Computed values

formula, symmetry, case, method, remark, electron work function [eV], measured
tetragonal molybdenum disilicide, -, "(001) surface plane, 11.7 Å thin film", DFT (PBE), -, 4.4, MoSi2 (I4/mmm): work function 4.5 eV
WC-type NbN, P-6m2, "(11-20) surface, 4.4 Å film", DFT (PBEsol), -, 3.9, NbN (phase not stated): work function 3.92 eV
Fe2SeS, -, 2D sheet, DFT-LDA, -, 4.5, -
ScCu2N2I, P-6m2, "(11-20) surface, 4.8 Å film", DFT (r2SCAN), -, 4.8, -
MgSnS2, P4/mmm, "(110) surface, 8.4 Å film", DFT (PBE), "doubtful: the k-mesh, or the interpolation on it, may be too coarse", 3.4, -
D023 zirconium trialuminide, I4/mmm, "(100) surface plane, 4.0 Å thin film", DFT (r2SCAN), -, 4.0, "ZrAl3 (phase not stated): work function 3.31 eV (1400 K, approximate)"
hafnium nickel silicide HfNiSi4, R-3m, "(11-20) surface plane, 3.7 Å thin film", DFT (PBEsol), -, 4.3, -
TaNbAsP, Imm2, "(010) surface plane, 10.2 Å thin film", r2SCAN+SOC, -, 4.7, -
intermetallic WAl5, P6_322, "(10-10) surface plane, 8.4 Å thin film", DFT (r2SCAN), -, 4.2, -
tellurium-I, -, "(0001) surface plane, 10.0 Å thin film", PBEsol+SOC, -, 4.5, "Te (P3121): work function 4.7 eV (polycrystal, preferred literature value)"
tantalum niobium carbide Ta2NbC3, P-3m1, "(10-10) surface plane, 8.2 Å thin film", DFT-LDA, -, 4.5, -
Nb2WCN2, Amm2, "(010) surface plane, 17.7 Å thin film", DFT (PBEsol), -, 3.5, -
C54 titanium disilicide, Fddd, "(010) surface plane, 4.1 Å thin film", DFT (PBEsol), -, 4.5, TiSi2 (Fddd): work function 4 eV (approximate mid-value of reported values)
aluminum indium nitride Al2InN3, P-3m1, "(10-10) surface plane, 13.1 Å thin film", PBE+D3(BJ), -, 4.5, -
CoNiGeSi, Pmc2_1, "(010) surface plane, 17.5 Å thin film", DFT-LDA, -, 4.4, -
manganese iron boride MnFe3B2, Fmm2, "(110) surface plane, 3.5 Å thin film", DFT-LDA, -, 4.7, -